Within GGA-PBEsol, Cs2TlInO4 (P2/m) is found to have a Hill-averaged shear modulus GH of 35.42 GPa, a polycrystalline Young's modulus (Hill) of 93.38 GPa, a highest zone-center phonon frequency of the computed cell of 436.0 cm-1, a ν (Hill average) of 0.318, a longitudinal wave velocity of the polycrystalline aggregate of 4.129 km/s and a vt (polycrystal) of 2.132 km/s.
CaHgF₄ (#123) was studied in r2SCAN meta-GGA, where its Hill-averaged shear modulus GH equals 30.58 GPa, its polycrystalline Young's modulus (Hill) equals 83.10 GPa, its highest zone-center phonon frequency of the computed cell equals 390.5 cm-1, its excess enthalpy over a mechanical mixture of Fm-3m CaF₂ and Fm-3m HgF₂ equals 1.340 meV per atom, its ν (Hill average) equals 0.359 and its longitudinal wave velocity of the polycrystalline aggregate equals 4.702 km/s.
Within GGA-PBEsol, In₅As₃S₂O (#25) is found to have a Hill-averaged shear modulus GH of 15.10 GPa, a polycrystalline Young's modulus (Hill) of 39.94 GPa, a highest zone-center phonon frequency of the computed cell of 692.3 cm-1, a ν (Hill average) of 0.322, a longitudinal wave velocity of the polycrystalline aggregate of 3.464 km/s and a vt (polycrystal) of 1.774 km/s.
YNiSb (P63/mmc) was studied in PET-OMat-S (machine-learned potential), where its Hill-averaged shear modulus GH equals 36.83 GPa, its polycrystalline Young's modulus (Hill) equals 96.97 GPa, its elastic stiffness c11 equals 159.5 GPa, its elastic stiffness c12 equals 95.72 GPa, its elastic stiffness c13 equals 60.48 GPa and its elastic stiffness c33 equals 92.85 GPa.
Within MACE-MPA-0 (machine-learned potential), Ba₄Sn₃O₁₀ (#139) is found to have a Hill-averaged shear modulus GH of 66.05 GPa, a polycrystalline Young's modulus (Hill) of 166.6 GPa, an elastic stiffness c11 of 210.0 GPa, an elastic stiffness c12 of 63.45 GPa, an elastic stiffness c13 of 71.36 GPa and an elastic stiffness c33 of 215.2 GPa.
SnHf₂SiO₈ (#12) was studied in PET-OMat-S (machine-learned potential), where its Hill-averaged shear modulus GH equals 109.8 GPa, its polycrystalline Young's modulus (Hill) equals 279.2 GPa, its ν (Hill average) equals 0.271, its longitudinal wave velocity of the polycrystalline aggregate equals 6.764 km/s, its vt (polycrystal) equals 3.789 km/s and its θD from the mean sound velocity equals 557.4 K.
Within GGA-PBEsol, CuHg₂AlSe₂S₂ (#42) is found to have a Hill-averaged shear modulus GH of 20.70 GPa, a polycrystalline Young's modulus (Hill) of 56.22 GPa, a highest zone-center phonon frequency of the computed cell of 390.9 cm-1, an excess enthalpy over a mechanical mixture of I-42m CuHg₂AlS₄ and I-42m CuHg₂AlSe₄ of 6.684 meV per atom, a ν (Hill average) of 0.358 and a longitudinal wave velocity of the polycrystalline aggregate of 3.817 km/s.
Sr₂ThAg₂S₅ (#12) was studied in MACE-MPA-0 (machine-learned potential), where its Hill-averaged shear modulus GH equals 18.05 GPa, its polycrystalline Young's modulus (Hill) equals 46.90 GPa, its ν (Hill average) equals 0.299, its longitudinal wave velocity of the polycrystalline aggregate equals 3.480 km/s, its vt (polycrystal) equals 1.863 km/s and its θD from the mean sound velocity equals 211.8 K.
Within GFN1-xTB (tight binding), TiIr₇ (#225) is found to have a Hill-averaged shear modulus GH of 133.4 GPa, a polycrystalline Young's modulus (Hill) of 325.1 GPa, an elastic stiffness c11 of 331.7 GPa, an elastic stiffness c12 of 122.4 GPa, an elastic stiffness c44 of 156.9 GPa and a ν (Hill average) of 0.218.
HgAsP (P3m1) was studied in GGA-PBEsol, where its Hill-averaged shear modulus GH equals 9.53 GPa, its polycrystalline Young's modulus (Hill) equals 24.59 GPa, its elastic stiffness c11 equals 90.81 GPa, its elastic stiffness c12 equals 21.14 GPa, its elastic stiffness c13 equals 15.26 GPa and its elastic stiffness c33 equals 8.00 GPa.
Ba₂LuO₃Br (#129) was studied in MACE-MPA-0+D3(BJ) (machine-learned potential), where its Hill-averaged shear modulus GH equals 31.16 GPa, its polycrystalline Young's modulus (Hill) equals 80.24 GPa, its elastic stiffness c11 equals 118.3 GPa, its elastic stiffness c12 equals 62.74 GPa, its elastic stiffness c13 equals 36.61 GPa and its elastic stiffness c33 equals 79.46 GPa.
CuSbSn (#216) was studied in DFT-LDA, where its Hill-averaged shear modulus GH equals 15.55 GPa, its polycrystalline Young's modulus (Hill) equals 43.87 GPa, its elastic stiffness c11 equals 140.9 GPa, its elastic stiffness c12 equals 52.08 GPa, its elastic stiffness c44 equals 6.29 GPa and its ν (Hill average) equals 0.410.
Mo3Ru5 (P-6m2) was studied in PET-OMAD-S (machine-learned potential), where its Hill-averaged shear modulus GH equals 108.5 GPa, its polycrystalline Young's modulus (Hill) equals 290.0 GPa, its elastic stiffness c11 equals 433.4 GPa, its elastic stiffness c12 equals 256.6 GPa, its elastic stiffness c13 equals 188.4 GPa and its elastic stiffness c33 equals 533.9 GPa.
Within PET-OMAD-S (machine-learned potential), KNa₂AsO₄ (#121) is found to have a Hill-averaged shear modulus GH of 16.33 GPa, a polycrystalline Young's modulus (Hill) of 43.28 GPa, an elastic stiffness c11 of 96.46 GPa, an elastic stiffness c12 of 21.23 GPa, an elastic stiffness c13 of 32.56 GPa and an elastic stiffness c33 of 39.05 GPa.
Within SevenNet-0 (machine-learned potential), Ga₂ZnGeO₆ (#146) is found to have a Hill-averaged shear modulus GH of 63.44 GPa, a polycrystalline Young's modulus (Hill) of 170.7 GPa, an elastic stiffness c11 of 318.4 GPa, an elastic stiffness c12 of 164.8 GPa, an elastic stiffness c13 of 105.8 GPa and an elastic stiffness c33 of 284.1 GPa.
CuAl₂Se₃I (#8) was studied in SevenNet-0 (machine-learned potential), where its Hill-averaged shear modulus GH equals 18.69 GPa, its polycrystalline Young's modulus (Hill) equals 47.87 GPa, its ν (Hill average) equals 0.281, its longitudinal wave velocity of the polycrystalline aggregate equals 3.733 km/s, its vt (polycrystal) equals 2.061 km/s and its θD from the mean sound velocity equals 230.9 K.
Within PET-OMat-S (machine-learned potential), TiVCo2As2 (P-4m2) is found to have a Hill-averaged shear modulus GH of 78.53 GPa, a polycrystalline Young's modulus (Hill) of 199.7 GPa, an elastic stiffness c11 of 254.8 GPa, an elastic stiffness c12 of 85.93 GPa, an elastic stiffness c13 of 96.63 GPa and an elastic stiffness c33 of 241.7 GPa.
Within SevenNet-0+D3(BJ) (machine-learned potential), AlGa₃PAs₂Sb (#1) is found to have a Hill-averaged shear modulus GH of 24.82 GPa, a polycrystalline Young's modulus (Hill) of 66.17 GPa, a highest zone-center phonon frequency of the computed cell of 381.1 cm-1, an excess enthalpy over a mechanical mixture of I-4 Ga₄PAs₂Sb and I-4 Al₄PAs₂Sb of -6.247 meV per atom, a ν (Hill average) of 0.333 and an empirical Vickers hardness estimate of 3.748 GPa.
Within DFT-LDA, CuGa₃As₂Se₂ (#115) is found to have a Hill-averaged shear modulus GH of 36.88 GPa, a polycrystalline Young's modulus (Hill) of 94.80 GPa, an elastic stiffness c11 of 129.5 GPa, an elastic stiffness c12 of 34.33 GPa, an elastic stiffness c13 of 57.05 GPa and an elastic stiffness c33 of 106.7 GPa.
Within PET-OMat-S (machine-learned potential), Sr₃CaRu₄P₄ (#107) is found to have a Hill-averaged shear modulus GH of 30.90 GPa, a polycrystalline Young's modulus (Hill) of 72.07 GPa, a highest zone-center phonon frequency of the computed cell of 368.3 cm-1, a ν (Hill average) of 0.166, a longitudinal wave velocity of the polycrystalline aggregate of 3.995 km/s and a vt (polycrystal) of 2.527 km/s.
Within PET-OMat-S (machine-learned potential), PdRhCo₃ (#65) is found to have a Hill-averaged shear modulus GH of 90.79 GPa, a polycrystalline Young's modulus (Hill) of 232.6 GPa, a highest zone-center phonon frequency of the computed cell of 234.2 cm-1, an excess enthalpy over a mechanical mixture of I4/mmm Rh₂Co₃ and I4/mmm Pd₂Co₃ of 25.96 meV per atom, a ν (Hill average) of 0.281 and a longitudinal wave velocity of the polycrystalline aggregate of 5.392 km/s.
SiO₂ (#40) was studied in PET-OMAD-S (machine-learned potential), where its Hill-averaged shear modulus GH equals 30.56 GPa, its polycrystalline Young's modulus (Hill) equals 64.13 GPa, its ν (Hill average) equals 0.049, its longitudinal wave velocity of the polycrystalline aggregate equals 5.471 km/s, its vt (polycrystal) equals 3.767 km/s and its θD from the mean sound velocity equals 490.2 K. Measurements on SiO2 (amorphous) find a shear modulus of 31.1 GPa, a Poisson's ratio of 0.17 and a transverse speed of sound of 3.76 km/s. Measurements on SiO2 (amorphous, fused quartz) find a Young's modulus of 70 GPa and a longitudinal speed of sound of 5.96 km/s (isotropic glass). Measurements on SiO2 (quartz) find a Debye temperature of 567 K (298 K, from elastic constants, from room-temperature elastic data).
Within Stillinger-Weber (force field), Hg₂CdSTe₂ (#8) is found to have a Hill-averaged shear modulus GH of 18.05 GPa, a polycrystalline Young's modulus (Hill) of 48.12 GPa, a ν (Hill average) of 0.333, a longitudinal wave velocity of the polycrystalline aggregate of 3.152 km/s, a vt (polycrystal) of 1.578 km/s and a θD from the mean sound velocity of 168.5 K.
ordered Mg₂Si₀.₅Ge₀.₅ (#166) was studied in PET-OMAD-S (machine-learned potential), where its Hill-averaged shear modulus GH equals 38.58 GPa, its polycrystalline Young's modulus (Hill) equals 92.28 GPa, its elastic stiffness c11 equals 102.1 GPa, its elastic stiffness c12 equals 24.67 GPa, its elastic stiffness c13 equals 25.08 GPa and its elastic stiffness c33 equals 101.5 GPa.